Relaxed structures from a DFT study of Mo on Zr's site at the prismatic ⟨a⟩ edge dislocation in Zr (P63/mmc)

They can include metastable forms and reference structures, such as a clean host or a free molecule. Learned potentials proposed many of the starting structures, and made any amorphous part.

The defect in the dipole's cell (MoZr647), relaxed in PBEsol with the first 422 atoms held:
648
Lattice="42.8226 0 0 1.4974 33.2304 0 0 0 10.2462" pbc="T T T"
Zr 32.232 1.549 0.002
Zr 25.672 1.623 0.001
Zr 28.947 1.563 0.002
Zr 35.514 1.585 0.002
Zr 22.397 1.718 0.001
Zr 38.797 1.658 0.001
Zr 19.105 1.843 0.001
Zr 27.325 4.314 0.002
Zr 30.59 4.271 0.002
Zr 33.858 4.281 0.002
Zr 37.131 4.336 0.002
Zr 24.057 4.397 0.002
Zr 40.414 4.427 0.001
Zr 20.778 4.509 0.001
Zr 17.471 4.646 0.001
Zr 14.162 4.714 0.001
Zr 28.981 7.032 0.002
Zr 32.212 7.011 0.002
Zr 35.45 7.041 0.002
Zr 25.745 7.098 0.002
Zr 38.702 7.116 0.001
Zr 22.488 7.199 0.002
Zr 41.988 7.227 0.001
Zr 19.185 7.325 0.002
Zr 2.51 7.369 0
Zr 5.886 7.537 -0.001
Zr 15.815 7.493 0.002
Zr 9.193 7.571 0
Zr 12.492 7.559 0
Zr 27.467 9.833 0.002
Zr 30.615 9.784 0.002
Zr 33.768 9.786 0.002
Zr 36.917 9.84 0.002
Zr 24.33 9.92 0.002
Zr 40.05 9.937 0.001
Zr 21.213 10.041 0.002
Zr 43.151 10.082 0
Zr 18.153 10.219 0.001
Zr 3.355 10.304 0
Zr 6.324 10.525 0
Zr 15.158 10.459 0
Zr 9.267 10.57 -0.001
Zr 12.204 10.558 0.001
Zr 29.077 12.608 0.002
Zr 32.178 12.577 0.002
Zr 35.278 12.61 0.002
Zr 25.98 12.685 0.002
Zr 38.373 12.695 0.002
Zr 22.896 12.801 0.002
Zr 41.447 12.831 0.001
Zr 1.659 13.036 0
Zr 19.847 12.976 0.001
Zr 4.687 13.236 0
Zr 16.818 13.181 0.001
Zr 7.727 13.33 0
Zr 10.751 13.344 0
Zr 13.777 13.309 0.001
Zr 30.638 15.406 0.002
Zr 33.693 15.406 0.002
Zr 27.572 15.465 0.002
Zr 36.757 15.468 0.002
Zr 24.507 15.57 0.001
Zr 39.818 15.588 0.002
Zr 21.46 15.733 0.001
Zr 42.86 15.772 0.001
Zr 18.414 15.911 0.001
Zr 32.156 18.249 0.002
Zr 26.093 18.335 0.001
Zr 29.136 18.255 0.001
Zr 35.175 18.259 0.002
Zr 38.214 18.342 0.002
Zr 23.054 18.491 0.001
Zr 41.251 18.511 0.001
Zr 19.999 18.65 0.001
Zr 27.659 21.09 0.001
Zr 30.646 21.107 0.002
Zr 33.649 21.113 0.002
Zr 36.638 21.099 0.002
Zr 24.653 21.218 0.001
Zr 39.639 21.227 0.002
Zr 21.606 21.376 0
Zr 26.25 23.966 0.001
Zr 29.192 23.987 0.002
Zr 32.144 23.988 0.002
Zr 35.098 23.994 0.003
Zr 38.037 23.979 0.003
Zr 23.232 24.093 0
Zr 25.383 26.79 0
Zr 28.746 26.793 0
Zr 32.094 26.797 0.001
Zr 35.438 26.797 0.002
Zr 38.808 26.79 0.002
Zr 22.065 26.892 0
Zr 27.112 29.431 0.001
Zr 30.425 29.421 0.002
Zr 33.754 29.421 0.002
Zr 37.078 29.42 0.001
Zr 23.828 29.511 0.001
Zr 28.782 32.109 0.001
Zr 32.086 32.084 0.002
Zr 35.396 32.091 0.002
Zr 38.689 32.14 0.002
Zr 25.501 32.178 0.001
Zr 22.217 32.285 0.001
Zr 27.29 0.741 2.563
Zr 30.582 0.717 2.563
Zr 33.878 0.727 2.563
Zr 24.01 0.812 2.562
Zr 37.167 0.782 2.563
Zr 20.722 0.927 2.562
Zr 28.945 3.427 2.563
Zr 32.221 3.416 2.563
Zr 35.497 3.45 2.563
Zr 25.674 3.481 2.563
Zr 38.778 3.525 2.563
Zr 22.4 3.577 2.563
Zr 42.074 3.641 2.563
Zr 19.111 3.702 2.562
Zr 15.829 3.793 2.562
Zr 30.59 6.118 2.563
Zr 33.822 6.127 2.563
Zr 24.126 6.227 2.563
Zr 27.36 6.154 2.563
Zr 37.06 6.177 2.563
Zr 20.871 6.325 2.563
Zr 40.314 6.259 2.563
Zr 0.78 6.364 2.562
Zr 4.149 6.444 2.561
Zr 10.855 6.436 2.562
Zr 14.204 6.439 2.563
Zr 17.565 6.43 2.563
Zr 32.183 8.837 2.564
Zr 25.886 8.916 2.563
Zr 29.029 8.854 2.564
Zr 35.339 8.866 2.564
Zr 38.481 8.937 2.563
Zr 22.765 9.011 2.563
Zr 41.598 9.038 2.562
Zr 19.672 9.122 2.563
Zr 1.852 9.156 2.561
Zr 7.788 9.242 2.561
Zr 10.742 9.245 2.56
Zr 13.693 9.245 2.559
Zr 4.849 9.253 2.56
Zr 16.643 9.253 2.563
Zr 27.494 11.63 2.563
Zr 30.61 11.58 2.564
Zr 33.733 11.583 2.563
Zr 36.851 11.641 2.563
Zr 24.39 11.719 2.563
Zr 39.957 11.738 2.563
Zr 21.299 11.835 2.563
Zr 43.042 11.869 2.562
Zr 3.256 12.031 2.561
Zr 18.245 11.991 2.562
Zr 6.252 12.135 2.561
Zr 9.245 12.12 2.561
Zr 12.247 12.128 2.562
Zr 15.234 12.129 2.562
Zr 32.161 14.324 2.564
Zr 25.983 14.445 2.563
Zr 29.068 14.361 2.563
Zr 35.254 14.362 2.564
Zr 38.341 14.453 2.564
Zr 22.905 14.56 2.562
Zr 41.419 14.58 2.563
Zr 19.847 14.716 2.562
Zr 1.649 14.751 2.562
Zr 4.686 14.91 2.562
Zr 16.806 14.877 2.562
Zr 13.764 14.97 2.562
Zr 30.622 17.101 2.563
Zr 33.682 17.101 2.564
Zr 27.554 17.172 2.563
Zr 36.75 17.173 2.564
Zr 24.488 17.296 2.563
Zr 39.817 17.304 2.563
Zr 21.44 17.472 2.562
Zr 42.862 17.494 2.562
Zr 18.396 17.64 2.562
Zr 29.122 19.912 2.563
Zr 32.146 19.887 2.563
Zr 35.17 19.91 2.563
Zr 26.08 20.024 2.562
Zr 38.212 20.021 2.564
Zr 23.052 20.226 2.562
Zr 41.238 20.234 2.563
Zr 20.008 20.408 2.561
Zr 27.732 22.744 2.562
Zr 30.681 22.669 2.563
Zr 33.617 22.665 2.564
Zr 36.563 22.726 2.563
Zr 24.744 22.982 2.562
Zr 39.538 22.972 2.564
Zr 21.695 23.168 2.561
Zr 27.134 25.717 2.561
Zr 30.45 25.669 2.563
Zr 33.748 25.666 2.564
Zr 37.06 25.709 2.564
Zr 23.76 25.888 2.561
Zr 28.781 28.512 2.563
Zr 32.09 28.497 2.563
Zr 35.4 28.51 2.563
Zr 25.473 28.568 2.562
Zr 38.716 28.563 2.563
Zr 22.161 28.705 2.562
Zr 30.427 31.237 2.563
Zr 33.737 31.235 2.563
Zr 27.125 31.271 2.563
Zr 37.046 31.26 2.563
Zr 23.836 31.37 2.562
Zr 32.232 1.549 5.125
Zr 25.672 1.623 5.125
Zr 28.947 1.563 5.125
Zr 35.515 1.585 5.125
Zr 22.397 1.718 5.124
Zr 38.797 1.658 5.125
Zr 19.105 1.843 5.124
Zr 27.325 4.314 5.125
Zr 30.59 4.271 5.125
Zr 33.857 4.28 5.125
Zr 37.131 4.336 5.125
Zr 24.057 4.397 5.125
Zr 40.414 4.427 5.124
Zr 20.778 4.509 5.124
Zr 17.471 4.646 5.124
Zr 14.162 4.714 5.124
Zr 28.981 7.032 5.125
Zr 32.212 7.011 5.125
Zr 35.45 7.041 5.125
Zr 25.745 7.098 5.125
Zr 38.702 7.116 5.125
Zr 22.489 7.199 5.125
Zr 41.988 7.227 5.124
Zr 19.185 7.325 5.125
Zr 2.51 7.369 5.123
Zr 5.886 7.537 5.122
Zr 15.815 7.493 5.125
Zr 9.193 7.571 5.123
Zr 12.492 7.559 5.123
Zr 27.467 9.833 5.125
Zr 30.615 9.784 5.125
Zr 33.768 9.786 5.125
Zr 36.917 9.84 5.125
Zr 24.33 9.92 5.125
Zr 40.05 9.937 5.124
Zr 21.213 10.041 5.125
Zr 43.151 10.082 5.123
Zr 18.153 10.219 5.124
Zr 3.355 10.304 5.123
Zr 6.324 10.525 5.123
Zr 15.158 10.459 5.123
Zr 9.267 10.57 5.123
Zr 12.204 10.558 5.124
Zr 29.077 12.608 5.125
Zr 32.178 12.577 5.125
Zr 35.278 12.609 5.125
Zr 25.98 12.685 5.125
Zr 38.373 12.694 5.125
Zr 22.896 12.801 5.125
Zr 41.447 12.831 5.124
Zr 1.659 13.036 5.123
Zr 19.847 12.975 5.125
Zr 4.687 13.236 5.123
Zr 16.818 13.181 5.124
Zr 7.727 13.33 5.123
Zr 10.75 13.344 5.123
Zr 13.776 13.309 5.124
Zr 30.638 15.406 5.125
Zr 33.693 15.406 5.125
Zr 27.572 15.465 5.125
Zr 36.757 15.468 5.125
Zr 24.507 15.57 5.124
Zr 39.818 15.588 5.125
Zr 21.46 15.733 5.124
Zr 42.86 15.772 5.124
Zr 18.414 15.911 5.124
Zr 32.156 18.248 5.125
Zr 26.093 18.335 5.124
Zr 29.136 18.255 5.125
Zr 35.175 18.259 5.125
Zr 38.214 18.342 5.125
Zr 23.054 18.491 5.124
Zr 41.251 18.511 5.124
Zr 19.999 18.65 5.124
Zr 27.658 21.09 5.124
Zr 30.646 21.107 5.125
Zr 33.649 21.112 5.125
Zr 36.638 21.099 5.125
Zr 24.653 21.218 5.124
Zr 39.639 21.227 5.125
Zr 21.606 21.376 5.123
Zr 26.25 23.966 5.124
Zr 29.192 23.987 5.125
Zr 32.144 23.988 5.126
Zr 35.098 23.993 5.126
Zr 38.036 23.979 5.126
Zr 23.232 24.093 5.123
Zr 25.383 26.79 5.123
Zr 28.746 26.793 5.123
Zr 32.094 26.797 5.125
Zr 35.438 26.797 5.125
Zr 38.808 26.79 5.125
Zr 22.065 26.892 5.123
Zr 27.111 29.431 5.124
Zr 30.425 29.421 5.125
Zr 33.754 29.421 5.125
Zr 37.078 29.42 5.124
Zr 23.828 29.511 5.124
Zr 28.782 32.109 5.125
Zr 32.086 32.084 5.125
Zr 35.396 32.091 5.125
Zr 38.689 32.14 5.125
Zr 25.501 32.178 5.124
Zr 22.217 32.285 5.124
Zr 27.29 0.741 7.686
Zr 30.582 0.717 7.686
Zr 33.878 0.727 7.686
Zr 24.01 0.812 7.685
Zr 37.167 0.782 7.686
Zr 20.722 0.927 7.685
Zr 28.945 3.427 7.686
Zr 32.221 3.416 7.686
Zr 35.497 3.45 7.686
Zr 25.674 3.481 7.686
Zr 38.778 3.526 7.686
Zr 22.4 3.577 7.686
Zr 42.074 3.641 7.686
Zr 19.111 3.702 7.685
Zr 15.829 3.793 7.685
Zr 30.59 6.118 7.686
Zr 33.822 6.127 7.686
Zr 24.126 6.227 7.686
Zr 27.36 6.154 7.686
Zr 37.06 6.177 7.686
Zr 20.871 6.325 7.686
Zr 40.314 6.259 7.686
Zr 0.78 6.364 7.685
Zr 4.149 6.444 7.684
Zr 10.855 6.436 7.685
Zr 14.203 6.439 7.686
Zr 17.565 6.43 7.686
Zr 32.183 8.837 7.687
Zr 25.886 8.916 7.686
Zr 29.029 8.854 7.687
Zr 35.339 8.866 7.687
Zr 38.481 8.937 7.686
Zr 22.765 9.011 7.686
Zr 41.598 9.038 7.685
Zr 19.672 9.122 7.686
Zr 1.852 9.156 7.684
Zr 7.788 9.242 7.684
Zr 10.742 9.245 7.683
Zr 13.693 9.245 7.682
Zr 4.849 9.253 7.683
Zr 16.643 9.253 7.686
Zr 27.495 11.63 7.686
Zr 30.61 11.58 7.687
Zr 33.733 11.583 7.687
Zr 36.851 11.641 7.686
Zr 24.39 11.719 7.686
Zr 39.957 11.738 7.686
Zr 21.299 11.835 7.686
Zr 43.042 11.869 7.685
Zr 3.256 12.031 7.684
Zr 18.245 11.991 7.685
Zr 6.252 12.135 7.684
Zr 9.245 12.12 7.684
Zr 12.247 12.129 7.685
Zr 15.234 12.129 7.685
Zr 32.161 14.324 7.687
Zr 25.983 14.445 7.686
Zr 29.068 14.36 7.687
Zr 35.254 14.362 7.687
Zr 38.341 14.453 7.687
Zr 22.905 14.56 7.686
Zr 41.419 14.58 7.686
Zr 19.847 14.716 7.685
Zr 1.649 14.751 7.685
Zr 4.686 14.91 7.685
Zr 16.806 14.877 7.685
Zr 13.764 14.969 7.685
Zr 30.622 17.101 7.686
Zr 33.682 17.101 7.687
Zr 27.554 17.172 7.686
Zr 36.75 17.173 7.687
Zr 24.488 17.296 7.686
Zr 39.817 17.304 7.686
Zr 21.44 17.472 7.685
Zr 42.862 17.494 7.685
Zr 18.396 17.64 7.685
Zr 29.122 19.912 7.686
Zr 32.146 19.887 7.686
Zr 35.17 19.909 7.687
Zr 26.08 20.024 7.685
Zr 38.212 20.021 7.687
Zr 23.052 20.226 7.685
Zr 41.238 20.234 7.686
Zr 20.008 20.408 7.684
Zr 27.732 22.744 7.686
Zr 30.681 22.669 7.686
Zr 33.617 22.665 7.686
Zr 36.563 22.726 7.686
Zr 24.745 22.982 7.685
Zr 39.538 22.973 7.687
Zr 21.695 23.168 7.684
Zr 27.134 25.717 7.684
Zr 30.45 25.669 7.686
Zr 33.748 25.666 7.687
Zr 37.06 25.709 7.687
Zr 23.76 25.888 7.684
Zr 28.781 28.512 7.686
Zr 32.09 28.497 7.686
Zr 35.4 28.51 7.686
Zr 25.473 28.568 7.685
Zr 38.716 28.563 7.686
Zr 22.161 28.705 7.685
Zr 30.427 31.237 7.686
Zr 33.737 31.235 7.686
Zr 27.125 31.271 7.686
Zr 37.046 31.26 7.686
Zr 23.836 31.37 7.685
Zr 42.095 1.774 0.001
Zr 2.612 1.887 0.001
Zr 5.912 1.956 0.001
Zr 9.197 1.976 0
Zr 12.502 1.977 0.001
Zr 15.816 1.956 0.001
Zr 0.903 4.543 0.001
Zr 4.244 4.674 0
Zr 7.546 4.721 0
Zr 10.845 4.727 0
Zr 3.088 15.957 0.001
Zr 15.348 16.047 0.001
Zr 6.157 16.086 0
Zr 9.221 16.149 0
Zr 12.279 16.134 0
Zr 1.484 18.673 0.001
Zr 4.571 18.81 0
Zr 16.925 18.767 0.001
Zr 7.659 18.91 0
Zr 10.743 18.935 0
Zr 13.835 18.872 0
Zr 42.684 21.385 0.002
Zr 2.946 21.505 0.001
Zr 18.521 21.494 0
Zr 6.065 21.636 0.001
Zr 15.425 21.582 0
Zr 9.181 21.708 0.001
Zr 12.299 21.674 0
Zr 41.048 24.1 0.002
Zr 1.312 24.21 0.002
Zr 20.146 24.205 0
Zr 4.422 24.3 0.001
Zr 17.031 24.301 0
Zr 7.562 24.426 0.001
Zr 10.753 24.443 0
Zr 13.903 24.359 0
Zr 42.161 26.89 0.002
Zr 2.622 27 0.001
Zr 18.808 26.994 0
Zr 5.881 27.061 0.002
Zr 9.111 27.093 0.001
Zr 12.334 27.102 0
Zr 15.569 27.079 0
Zr 40.374 29.48 0.001
Zr 20.541 29.64 0.001
Zr 43.683 29.619 0.001
Zr 4.128 29.726 0.001
Zr 17.27 29.742 0
Zr 7.43 29.764 0.001
Zr 10.728 29.791 0.001
Zr 14.026 29.804 0
Zr 41.978 32.237 0.002
Zr 2.467 32.382 0.001
Zr 5.794 32.433 0.001
Zr 18.934 32.408 0.001
Zr 9.066 32.456 0.001
Zr 12.34 32.485 0
Zr 15.66 32.498 0.001
Zr 9.077 28.942 2.54
Zr 12.411 28.988 2.547
Zr 40.461 0.889 2.562
Zr 0.95 1.032 2.562
Zr 17.44 1.043 2.562
Zr 4.259 1.078 2.567
Zr 7.55 1.087 2.57
Zr 10.852 1.122 2.567
Zr 14.167 1.127 2.562
Zr 2.578 3.765 2.562
Zr 5.878 3.785 2.566
Zr 9.186 3.783 2.566
Zr 12.512 3.805 2.563
Zr 7.513 6.423 2.564
Zr 7.723 14.985 2.562
Zr 10.74 14.992 2.562
Zr 3.092 17.679 2.562
Zr 6.153 17.799 2.561
Zr 12.259 17.843 2.561
Zr 15.326 17.764 2.562
Zr 9.209 17.853 2.562
Zr 1.461 20.428 2.563
Zr 16.927 20.531 2.562
Zr 4.547 20.583 2.562
Zr 13.823 20.641 2.561
Zr 7.639 20.682 2.564
Zr 10.725 20.703 2.564
Zr 42.576 23.176 2.562
Zr 2.863 23.315 2.563
Zr 18.586 23.293 2.56
Zr 15.453 23.387 2.561
Zr 6.008 23.463 2.569
Zr 9.15 23.543 2.571
Zr 12.296 23.496 2.566
Zr 40.442 25.892 2.563
Zr 20.452 26.015 2.561
Zr 43.77 26.023 2.557
Zr 4.211 26.135 2.553
Zr 17.194 26.119 2.555
Zr 13.969 26.194 2.552
Zr 7.497 26.323 2.646
Zr 10.697 26.342 2.648
Zr 42.043 28.706 2.562
Zr 2.494 28.827 2.568
Zr 18.888 28.82 2.561
Zr 5.741 28.942 2.55
Zr 15.64 28.91 2.569
Zr 40.347 31.348 2.564
Zr 20.544 31.498 2.563
Zr 43.657 31.493 2.562
Zr 4.113 31.607 2.554
Zr 7.417 31.61 2.587
Zr 10.717 31.636 2.588
Zr 17.277 31.602 2.561
Zr 14.02 31.68 2.554
Zr 42.097 1.77 5.124
Zr 2.614 1.876 5.124
Zr 5.912 1.917 5.124
Zr 9.191 1.937 5.123
Zr 12.498 1.966 5.124
Zr 15.812 1.953 5.124
Zr 0.906 4.54 5.124
Zr 4.244 4.663 5.124
Zr 7.544 4.704 5.123
Zr 10.842 4.717 5.123
Zr 3.088 15.958 5.124
Zr 15.348 16.047 5.124
Zr 6.157 16.087 5.123
Zr 9.22 16.149 5.123
Zr 12.279 16.135 5.123
Zr 1.485 18.673 5.124
Zr 4.57 18.811 5.123
Zr 16.925 18.767 5.124
Zr 7.657 18.91 5.123
Zr 10.743 18.935 5.123
Zr 13.835 18.873 5.123
Zr 42.684 21.385 5.125
Zr 2.948 21.51 5.124
Zr 18.521 21.494 5.123
Zr 6.058 21.634 5.124
Zr 15.424 21.586 5.123
Zr 9.179 21.71 5.124
Zr 12.308 21.672 5.123
Zr 41.044 24.097 5.126
Zr 1.302 24.209 5.125
Zr 20.149 24.203 5.123
Zr 4.407 24.318 5.124
Zr 17.04 24.301 5.123
Zr 7.583 24.445 5.124
Zr 13.917 24.374 5.123
Zr 10.737 24.453 5.123
Mo 9.12 26.833 5.123
Zr 42.16 26.886 5.125
Zr 2.591 26.985 5.125
Zr 18.81 26.991 5.123
Zr 5.755 27.071 5.125
Zr 12.452 27.112 5.123
Zr 15.598 27.063 5.123
Zr 7.506 29.478 5.124
Zr 10.65 29.492 5.123
Zr 40.372 29.478 5.125
Zr 20.543 29.638 5.123
Zr 43.673 29.621 5.124
Zr 4.138 29.738 5.124
Zr 17.278 29.745 5.123
Zr 14.005 29.814 5.123
Zr 41.979 32.239 5.125
Zr 2.474 32.374 5.124
Zr 5.787 32.375 5.124
Zr 9.063 32.371 5.124
Zr 12.344 32.427 5.124
Zr 18.932 32.41 5.124
Zr 15.649 32.488 5.124
Zr 7.497 26.323 7.603
Zr 10.697 26.342 7.597
Zr 40.462 0.889 7.686
Zr 0.95 1.032 7.686
Zr 17.44 1.043 7.686
Zr 4.259 1.078 7.681
Zr 7.55 1.087 7.676
Zr 10.852 1.122 7.68
Zr 14.167 1.127 7.685
Zr 2.578 3.765 7.686
Zr 5.878 3.785 7.681
Zr 9.186 3.783 7.681
Zr 12.512 3.805 7.684
Zr 7.513 6.423 7.681
Zr 7.723 14.985 7.685
Zr 10.74 14.992 7.685
Zr 3.092 17.679 7.685
Zr 6.153 17.799 7.685
Zr 12.259 17.843 7.685
Zr 15.326 17.764 7.685
Zr 9.209 17.853 7.684
Zr 1.46 20.428 7.686
Zr 16.927 20.531 7.684
Zr 4.547 20.583 7.686
Zr 13.823 20.641 7.686
Zr 7.639 20.682 7.684
Zr 10.725 20.703 7.683
Zr 42.576 23.176 7.688
Zr 2.863 23.315 7.685
Zr 18.586 23.293 7.686
Zr 15.452 23.387 7.684
Zr 6.008 23.463 7.679
Zr 9.15 23.543 7.676
Zr 12.296 23.496 7.681
Zr 40.442 25.893 7.687
Zr 20.452 26.014 7.684
Zr 43.77 26.023 7.692
Zr 4.211 26.135 7.696
Zr 17.194 26.119 7.69
Zr 13.97 26.194 7.694
Zr 42.043 28.706 7.686
Zr 2.494 28.827 7.68
Zr 18.888 28.82 7.685
Zr 5.741 28.941 7.697
Zr 9.077 28.941 7.706
Zr 15.64 28.91 7.677
Zr 12.411 28.988 7.699
Zr 40.347 31.348 7.686
Zr 20.544 31.498 7.684
Zr 43.657 31.493 7.686
Zr 4.113 31.607 7.694
Zr 7.417 31.61 7.66
Zr 10.717 31.636 7.658
Zr 17.277 31.602 7.685
Zr 14.02 31.679 7.693

The defect in the perfect supercell (MoZr255), relaxed in PBEsol with the first 38 atoms held:
256
Lattice="25.4644 0 0 12.7322 22.0528 0 0 0 10.2462" pbc="T T T"
Zr 12.732 1.838 0
Zr 12.732 7.351 0
Zr 11.141 10.108 0
Zr 14.324 10.108 0
Zr 19.098 12.864 0
Zr 31.83 12.864 0
Zr 23.873 15.621 0
Zr 27.056 15.621 0
Zr 25.464 18.377 0
Zr 12.732 3.676 2.562
Zr 12.732 9.189 2.562
Zr 7.958 11.945 2.562
Zr 17.507 11.945 2.562
Zr 22.281 14.702 2.562
Zr 25.464 14.702 2.562
Zr 28.648 14.702 2.562
Zr 23.873 17.459 2.562
Zr 27.056 17.459 2.562
Zr 25.464 20.215 2.562
Zr 12.732 1.838 5.123
Zr 12.732 7.351 5.123
Zr 11.141 10.108 5.123
Zr 14.324 10.108 5.123
Zr 19.098 12.864 5.123
Zr 31.83 12.864 5.123
Zr 23.873 15.621 5.123
Zr 27.056 15.621 5.123
Zr 25.464 18.377 5.123
Zr 12.732 3.676 7.685
Zr 12.732 9.189 7.685
Zr 7.958 11.945 7.685
Zr 17.507 11.945 7.685
Zr 22.281 14.702 7.685
Zr 25.464 14.702 7.685
Zr 28.648 14.702 7.685
Zr 23.873 17.459 7.685
Zr 27.056 17.459 7.685
Zr 25.464 20.215 7.685
Mo 25.474 1.478 0.002
Zr 3.223 1.831 -0.001
Zr 6.361 1.826 -0.001
Zr 9.544 1.837 0
Zr 15.921 1.838 0.001
Zr 19.103 1.831 0.001
Zr 22.242 1.836 0.002
Zr 23.933 4.33 -0.001
Zr 27.001 4.332 0.001
Zr 4.754 4.593 -0.001
Zr 7.957 4.595 0
Zr 11.141 4.593 0
Zr 14.324 4.594 0
Zr 17.509 4.597 0.001
Zr 20.712 4.596 0.001
Zr 25.466 7.242 0
Zr 6.362 7.344 0
Zr 19.104 7.345 0.001
Zr 22.294 7.279 0
Zr 28.638 7.28 0.001
Zr 9.547 7.352 0
Zr 15.917 7.353 0
Zr 7.956 10.108 0
Zr 17.51 10.107 0
Zr 20.701 10.083 0
Zr 23.882 10.06 0
Zr 27.049 10.062 0.001
Zr 30.229 10.084 0
Zr 22.29 12.846 0
Zr 25.465 12.849 0
Zr 28.641 12.848 0
Zr 9.55 12.871 0
Zr 12.733 12.873 0
Zr 15.916 12.869 0
Zr 11.142 15.637 0
Zr 14.325 15.635 0.001
Zr 17.506 15.626 0
Zr 20.693 15.611 0
Zr 30.238 15.614 0
Zr 33.425 15.628 0
Zr 12.733 18.405 0
Zr 15.925 18.389 0.001
Zr 19.105 18.369 0
Zr 22.283 18.374 0.001
Zr 28.647 18.376 0
Zr 31.827 18.374 0
Zr 35.008 18.392 0
Zr 17.518 21.134 0
Zr 20.695 21.132 0
Zr 23.874 21.132 0
Zr 27.056 21.133 0
Zr 30.235 21.134 0
Zr 33.412 21.139 0
Zr 14.321 21.15 0.001
Zr 36.614 21.158 0
Zr 1.561 1.01 2.49
Zr 23.901 1.011 2.492
Zr 23.868 6.399 2.535
Zr 27.058 6.398 2.535
Zr 4.772 0.921 2.567
Zr 7.953 0.921 2.565
Zr 11.139 0.919 2.561
Zr 14.324 0.919 2.561
Zr 17.51 0.922 2.566
Zr 20.689 0.924 2.568
Zr 3.221 3.707 2.58
Zr 6.379 3.682 2.553
Zr 9.552 3.677 2.562
Zr 15.912 3.679 2.562
Zr 19.084 3.684 2.554
Zr 22.243 3.71 2.58
Zr 25.462 3.652 2.564
Zr 4.794 6.45 2.569
Zr 7.965 6.438 2.563
Zr 11.142 6.434 2.561
Zr 14.322 6.434 2.561
Zr 17.497 6.44 2.563
Zr 20.668 6.454 2.569
Zr 6.373 9.198 2.561
Zr 9.551 9.192 2.561
Zr 15.911 9.194 2.562
Zr 19.089 9.2 2.561
Zr 22.282 9.176 2.558
Zr 25.463 9.154 2.554
Zr 28.644 9.174 2.559
Zr 20.691 11.945 2.561
Zr 23.876 11.931 2.559
Zr 27.052 11.93 2.558
Zr 30.237 11.943 2.561
Zr 11.142 11.951 2.562
Zr 14.321 11.952 2.562
Zr 9.553 14.714 2.562
Zr 12.731 14.717 2.562
Zr 15.909 14.715 2.563
Zr 19.092 14.708 2.563
Zr 31.835 14.706 2.562
Zr 11.143 17.49 2.56
Zr 14.317 17.491 2.561
Zr 17.499 17.474 2.565
Zr 20.688 17.457 2.562
Zr 30.24 17.457 2.562
Zr 33.427 17.474 2.564
Zr 19.097 20.216 2.559
Zr 22.28 20.215 2.563
Zr 28.648 20.215 2.563
Zr 31.83 20.217 2.56
Zr 12.729 20.277 2.554
Zr 15.907 20.252 2.564
Zr 35.019 20.253 2.562
Zr 3.173 1.831 5.123
Zr 6.358 1.85 5.123
Zr 9.548 1.839 5.123
Zr 15.917 1.84 5.123
Zr 22.293 1.835 5.123
Zr 25.465 1.846 5.123
Zr 19.108 1.853 5.124
Zr 4.798 4.602 5.123
Zr 7.961 4.596 5.123
Zr 11.141 4.596 5.124
Zr 14.324 4.596 5.123
Zr 17.505 4.598 5.124
Zr 20.669 4.604 5.123
Zr 23.878 4.588 5.123
Zr 27.054 4.588 5.123
Zr 22.299 7.333 5.123
Zr 25.467 7.327 5.123
Zr 28.633 7.332 5.124
Zr 6.374 7.364 5.123
Zr 9.553 7.354 5.123
Zr 15.912 7.355 5.123
Zr 19.091 7.365 5.124
Zr 7.961 10.114 5.123
Zr 17.504 10.114 5.124
Zr 20.697 10.097 5.123
Zr 23.88 10.096 5.123
Zr 27.052 10.098 5.123
Zr 30.234 10.097 5.124
Zr 9.552 12.876 5.123
Zr 12.732 12.878 5.123
Zr 15.914 12.875 5.123
Zr 22.288 12.857 5.123
Zr 25.466 12.863 5.123
Zr 28.644 12.858 5.123
Zr 11.145 15.647 5.123
Zr 14.321 15.646 5.123
Zr 17.505 15.629 5.123
Zr 20.692 15.615 5.123
Zr 30.238 15.618 5.123
Zr 33.425 15.631 5.123
Zr 12.733 18.423 5.123
Zr 15.912 18.398 5.124
Zr 19.107 18.373 5.124
Zr 22.283 18.375 5.123
Zr 28.647 18.377 5.123
Zr 31.824 18.376 5.123
Zr 35.019 18.401 5.123
Zr 17.522 21.126 5.123
Zr 20.692 21.134 5.123
Zr 23.873 21.134 5.123
Zr 27.057 21.134 5.123
Zr 30.238 21.137 5.123
Zr 33.41 21.13 5.123
Zr 14.338 21.177 5.123
Zr 36.593 21.18 5.123
Zr 4.772 0.92 7.679
Zr 7.952 0.92 7.681
Zr 11.139 0.919 7.685
Zr 14.324 0.92 7.686
Zr 17.509 0.923 7.682
Zr 20.689 0.925 7.681
Zr 3.219 3.704 7.666
Zr 6.379 3.681 7.693
Zr 9.551 3.677 7.685
Zr 15.911 3.679 7.685
Zr 19.083 3.685 7.693
Zr 22.242 3.711 7.667
Zr 25.464 3.65 7.681
Zr 4.793 6.45 7.678
Zr 7.964 6.437 7.684
Zr 11.141 6.434 7.686
Zr 14.321 6.434 7.686
Zr 17.497 6.44 7.684
Zr 23.869 6.398 7.711
Zr 27.059 6.396 7.712
Zr 20.668 6.453 7.677
Zr 6.373 9.198 7.686
Zr 9.551 9.192 7.685
Zr 15.911 9.194 7.685
Zr 19.089 9.199 7.685
Zr 22.283 9.175 7.688
Zr 25.464 9.154 7.693
Zr 28.644 9.174 7.688
Zr 20.691 11.945 7.685
Zr 23.876 11.93 7.688
Zr 27.052 11.931 7.688
Zr 30.237 11.943 7.686
Zr 11.142 11.951 7.684
Zr 14.321 11.952 7.684
Zr 9.553 14.715 7.684
Zr 12.731 14.717 7.685
Zr 15.909 14.715 7.684
Zr 19.092 14.707 7.684
Zr 31.835 14.707 7.684
Zr 11.144 17.49 7.686
Zr 14.317 17.49 7.687
Zr 17.499 17.474 7.683
Zr 20.688 17.456 7.685
Zr 30.24 17.458 7.685
Zr 33.428 17.475 7.682
Zr 19.097 20.215 7.687
Zr 22.28 20.214 7.684
Zr 28.648 20.216 7.684
Zr 31.831 20.218 7.687
Zr 12.73 20.276 7.693
Zr 15.907 20.251 7.684
Zr 35.019 20.254 7.685
Zr 1.559 1.006 7.756
Zr 23.898 1.014 7.757
